First-principles data

* Nb₂CSb(11-20) (R-3m), 11.4 Å slab: r²SCAN+SOC work function Φ 4.02 eV
* CaPb(110) (P4/mmm), 12.6 Å slab: r²SCAN+rVV10 work function Φ 3.33 eV